Calculated properties

Cu3Br2I [I4/mmm] | GGA-PBE (remark: doubtful: it includes the strain energy of another functional's geometry) | E_form: -0.04 eV/atom
HfSnC2O8 [I-4m2], at 1.5 GPa | PET-OMAD-S (machine-learned potential) | volume: 9.2 A^3/atom
KCoF3 [P4/mmm], -3% uniaxial strain along [100] | SevenNet-l3i5 (machine-learned potential) | energy difference ΔE with respect to the unstrained lattice: 4.197 meV atom⁻¹ | longitudinal stress in uniaxial tension (+) or compression (−): -3.376 GPa
TaTiRu3Co3 [P4mm] | DFT-LDA | DOS within ~0.2 eV of E_F: 1.211 states/eV per atom
TiSiC2 [P63mc] | GGA-PBEsol (remark: doubtful: it includes the strain energy of another functional's geometry) | E_form: -0.09 eV/atom
θ-Ni2Si | DFT-LDA | DOS within ~0.2 eV of E_F: 0.540 states/eV per atom
PrMn2Fe2Sn2 [Pnnm] | GGA-PBE | lattice parameter along the a axis: 7.152 Å | lattice constant b: 8.453 Å | unit cell dimension c: 4.294 Å
Zr3N2O3 [Cmc2_1], +1% biaxial strain in the (100) plane | GGA-PBEsol | volume: 14.3 A^3/atom
GeBi2Te4, 2D form | WC | ionisation energy: 5.17 eV
ZnY2Se4 [I-42m] | GLLB-SC | m_h* (harmonic average over directions): 0.965 m₀
HfWTi2O8 [Cmmm] | LAK (remark: doubtful: it includes the strain energy of another functional's geometry) | E_form: -3.17 eV/atom
Pb2Si3 [C2/m] | r²SCAN | mean distance between the lead site and the 4 closest atoms: 2.765 Å
HfZrC2 [Fd-3m] | revPBE (remark: doubtful: it includes the strain energy of another functional's geometry) | total-energy difference E − E(ordered R-3m): -0.073 meV atom⁻¹
TiAgAl2 [P4/mmm], at 4.5 GPa | DFT-LDA | DOS within ~0.2 eV of E_F: 0.465 states/eV per atom | average band velocity magnitude at E_F: 4.689 10⁵ m/s
Ge5Sn [I-4m2], -0.75% uniaxial strain along [001] | CHGNet 0.3.0 (machine-learned potential) (remark: doubtful: it relaxed to a cell whose proportions differ from the given one's by over 8%) | volume: 25.9 A^3/atom
Sr2H2ClBr [P4mm], +2.25% shear strain between [110] and [001] | HSE | calculated band gap: 4.97 eV
Mg2SSe [R-3m] | GGA-PBEsol | shear modulus (VRH average): 49.08 GPa | Young's modulus (Voigt–Reuss–Hill average): 119.9 GPa | C11: 136.7 GPa | C12: 39.12 GPa | C13: 39.43 GPa
MnFe2 [C2/m], -2.25% uniaxial strain along [100] | MEAM (force field) | volume: 11.9 A^3/atom
In2PAs [R3m] | r²SCAN+D3(BJ) | C13: 36.80 GPa | C33: 122.3 GPa | C44: 27.56 GPa | Poisson's ratio ν_H in the Hill approximation: 0.291 | empirical-model Hv: 4.772 GPa | aggregate compressional wave velocity V_P: 4.536 km/s
K2ClBr [R-3m], -3% biaxial strain in the (0001) plane, other dimensions held | MACE-MPA-0+D3(BJ) (machine-learned potential) | energy difference ΔE with respect to the unstrained lattice: 7.443 meV atom⁻¹ | average in-plane stress (σ_xx + σ_yy)/2 (tensile > 0): -1.276 GPa
Ba3HfTi2O9 [Pmm2], +0.8% uniaxial strain along [010] | r²SCAN | average electron effective mass: 0.88 m₀
ZrNI, 2D form | GGA-PBEsol | calculated minimum vertical band gap: 1.767 eV
CuGaCd [Pmmm], -1.5% biaxial strain in the (001) plane | GGA-PBEsol | DOS within ~0.2 eV of E_F: 0.302 states/eV per atom | average band velocity magnitude at E_F: 10.59 10⁵ m/s | energy difference ΔE with respect to the unstrained lattice: 7.326 meV atom⁻¹
zinc-blende SiGe, +1.6% biaxial strain in the (110) plane, other dimensions held | Tersoff (force field) | lowest q = 0 optical phonon frequency ν_opt (minus sign if imaginary): 424.9 cm⁻¹
Pt3SSe5 [P3m1], +2% biaxial strain in the (0001) plane | PBE+D3(BJ) | volume: 19.5 A^3/atom
Mg3HgO4 [Cmmm], -2.25% biaxial strain in the (100) plane, other dimensions held | GGA-PBE | calculated minimum vertical band gap: 1.202 eV
MgCu6Zn [P4/mmm], +1.6% biaxial strain in the (110) plane, other dimensions held | PBEsol+D3 | DOS within ~0.2 eV of E_F: 0.301 states/eV per atom
Sr2BiTaO6 [P4/mmm] | r²SCAN | DOS within ~0.2 eV of E_F: 0.088 states/eV per atom
MgGeO2 [Cm], at 2 GPa | DFT-LDA | volume: 11.2 A^3/atom
VHfCN [R3m], -0.5% biaxial strain in the (0001) plane | GGA-PBEsol | volume: 10.1 A^3/atom
TiGePTe2, 2D form, +2% biaxial strain in its plane | GGA-PBEsol (remark: without LO-TO splitting) | top zone-centre optical mode: 284 cm⁻¹
IrMoO5 [Amm2] | r²SCAN | volume: 13.1 A^3/atom